DFT results

Si(110), with one H on each top Si atom, etch step (*Si)(*SiH)2SiBr + HBr(g) → (*Si)(*SiH)SiBr2 + *SiH2 (HBr breaking the Si-Si chain bond), 1.25 nm² cell by HSE06-D3(BJ)//r2SCAN+rVV10 (remark: its k-points omit Γ, so the gap may be too wide) -> calculated electronic gap of the starting thin slab model, counting surface states 2.51 eV, HOMO level of the slab before the etch step (E_vac = 0) -5.71 eV, slab LUMO energy vs. vacuum before the reaction step -3.20 eV, calculated electronic band gap of the thin slab model at the end of the step, including surface states, with any evolved gas removed 2.43 eV, top of the slab's occupied states relative to vacuum at the end of the step, with any evolved gas removed -5.82 eV, lowest unoccupied energy level of the slab relative to vacuum after the reaction step and removal of any gaseous product -3.39 eV